Simulation summary

FeCN2 [No. 187] by DFT-PBEsol -> a-axis length 3.043 Å, c-axis lattice parameter 9.638 Å, ρ 4.118 g cm⁻³, average nearest-neighbor distance 1.453 Å